Simulation summary

With r2SCAN+rVV10, we obtain for a tetragonal KNbO3(001) film (space group P4mm) between two short-circuited SrO-terminated SrVO3(001) electrodes (17 cation planes thick, ending in NbO2, cubic perovskite SrVO3 strained to fit the film, abrupt single-domain model, at the interface that the polarization points toward) (remark: not checked against measurements) an areal density of Nb(film)–O(electrode) contacts of 6.3 per nm², a closest Nb(film)···O(electrode) contact of 2.01 Å, a ⟨d⟩ of Nb(film)–O(electrode) contacts of 2.01 Å, an areal density of O(film)–Sr(electrode) contacts of 25.4 per nm², a closest O(film)···Sr(electrode) contact of 2.80 Å and a ⟨d⟩ of O(film)–Sr(electrode) contacts of 2.80 Å.
Calculations on a shorted capacitor of tetragonal (P4mm) KNbO3 (001) between SrO-ended SrIrO3(001) electrodes (17 cation planes thick, ending in NbO2, cubic perovskite SrIrO3 strained to fit the film, abrupt single-domain model, at the interface that the polarization points away from) with r2SCAN+rVV10 (remark: not checked against measurements) yield an areal density of Nb(film)–O(electrode) contacts of 6.3 per nm², a closest Nb(film)···O(electrode) contact of 2.00 Å, a ⟨d⟩ of Nb(film)–O(electrode) contacts of 2.00 Å, an areal density of O(film)–Sr(electrode) contacts of 25.4 per nm², a closest O(film)···Sr(electrode) contact of 2.83 Å and a ⟨d⟩ of O(film)–Sr(electrode) contacts of 2.83 Å.